DFT results

ordered Ge$_{0.5}$Si$_{0.5}$O$_2$ (space group Cmmm, orthorhombic) was studied in SevenNet-l3i5 (machine-learned potential), where its E$_{form}$ equals -2.10 eV atom⁻¹.
L10 NiCu (space group P4/mmm, tetragonal) was studied in MS2 (remark: doubtful: it includes the strain energy of another functional's geometry), where its E$_{form}$ equals 0.08 eV atom⁻¹.
Within SCAN, wurtzite CdSe (space group P63mc) is found to have an E$_{form}$ of -0.69 eV atom⁻¹. As measured, it has a formation enthalpy of -136 kJ/mol (hexagonal).
ScAlGaN3 (space group P3m1) was studied in PET-MAD-S 1.6 (machine-learned potential), where its E$_{form}$ equals -1.26 eV atom⁻¹.